Calculated properties

CoFe5 (space group Amm2), +2.4% uniaxial strain along [100], other dimensions held; GGA-PBEsol (remark: doubtful); total magnetic moment per atom 0.1 μB/atom
CuFeBr2I2 (space group P1), (010) plane strained biaxially by +2%; r²SCAN+rVV10 (remark: doubtful: it relaxed to a cell whose proportions differ from the given one's by over 8%); effective mass of electrons 5.09 m_0
strontium gold arsenide SrAuAs (space group P-6m2), (0001) plane strained biaxially by -1.2%; DFT-LDA; electronic density of states near the Fermi level (within about 0.2 eV) 0.277 states/eV per atom; Fermi velocity averaged over the Fermi surface 4.068 10⁵ m/s; energy difference ΔE with respect to the unstrained lattice 4.866 meV/atom; mean biaxial stress (tension positive) -2.717 GPa
Cd3S2Se (space group R3m); rev-vdW-DF2 (remark: doubtful: it includes the strain energy of another functional's geometry); E_form -0.7 eV atom⁻¹
lithium silver tantalum selenide LiAg2TaSe4 (space group I-4); SOGGA (remark: doubtful); effective mass of electrons 0.79 m_0
CsRbK2Ca4P4 (space group I4mm); SCAN0; computed lowest direct bandgap 3.427 eV
rock-salt indium monoantimonide (space group Fm-3m), under an applied pressure of 1 GPa; vdW-DF-C09; electronic density of states near the Fermi level (within about 0.2 eV) 0.631 states/eV per atom; Fermi velocity averaged over the Fermi surface 9.902 10⁵ m/s
Sr-Cd-Al compound SrCd3Al2 (space group P6/mmm); HSE06 hybrid DFT (remark: without LO-TO splitting); top zone-centre optical mode 269 cm^-1
Ca-In-Sn compound CaInSn4 (space group Immm); MACE-MPA-0 (machine-learned potential) (remark: doubtful: it relaxed to a cell whose proportions differ from the given one's by over 8%; without LO-TO splitting); top zone-centre optical mode 153 cm^-1
sodium copper lanthanum phosphide NaCu2LaP2 (space group P-3m1); PET-OMAD-S (machine-learned potential) (remark: without LO-TO splitting); top zone-centre optical mode 282 cm^-1
cesium vanadium chloride CsVCl6 (space group R-3m); HISS; computed energy gap 2.4 eV
CsRbAg2SSe (space group Amm2); HSE06 hybrid DFT; calculated density 3.948 g/cm³; average nearest-neighbor distance 2.745 Å; unit-cell edge length a 5.600 Å; cell length b 5.214 Å; lattice parameter c 15.70 Å; Ag-site bond length averaged over the 4 nearest neighbours 2.613 Å